Computed values

We ran DFT-PBEsol on Ir₃Rh₃Al₈ in Pm and found that its heat of formation is -0.8 eV/atom.
When TaW₂Mo in Immm is calculated with EAM (force field) (remark: without LO-TO splitting), the highest-frequency Γ mode without LO–TO splitting is 239 1/cm.
We ran DFT-PBEsol on Pt₂AuGa₂ (100) in P4/mbm (14.8 Å film) and found that its surface energy per unit area is 1.5 J/m².
We ran hybrid DFT (HSE06) on Ni₇Cu₃ (100) in C2/m (12.3 Å film) and found that its average DOS within approximately ±0.2 eV of the Fermi level is 0.235 states/eV per atom, its degree of spin polarisation around EF is 13.28 % and its largest on-site spin moment is 0.991 μB.
We ran DFT (r2SCAN) on a neutral phosphorus-on-manganese antisite defect in MnPdP in P31m (27-atom cell, from the pure elements) and found that its energy of formation is 2.6 eV.
We ran r²SCAN+D4 on a neutral hydrogen vacancy in HInO₂ in P2₁3 (64-atom cell, from the pure elements) and found that its energy of formation is 2.6 eV.
We ran DFT-PBEsol on a neutral titanium vacancy (next to 8 Ti and 4 Zn) in Ti₆CuZn in P4/mmm (32-atom cell, from the pure elements) and found that its energy of formation is 2.2 eV.
When a neutral sulfur-on-molybdenum antisite defect (site 1 of 2) in WMo₂SnS₈ in P3m1 (36-atom cell, from the pure elements) is calculated with rVV10, the energy of formation is 4.9 eV.
When a two-dimensional crystal of ZrSnS₄ in Pmc2₁ (1 layer) is calculated with HLE17, the EA is 7.5 eV.
When a neutral nickel-on-zinc antisite defect in Ni₆Zn₂C in Fm3̄m (36-atom cell) is calculated with DFT (r2SCAN), the avg. 1NN radial relaxation around the defect (+ outward, − inward) is -0.020 Å and the largest displacement of a host atom is 0.020 Å.
We ran r²SCAN+SOC on YPd₂Si₂ in I4/mmm and found that its heat of formation is -1.0 eV/atom.
When substitutional tungsten on the molybdenum site in Ti₂MoPd in P4/mmm (1 in 8) is calculated with vdW-DF2 (remark: doubtful: it includes the strain energy of another functional's geometry), the substitution energy E_sub is 0.3 eV.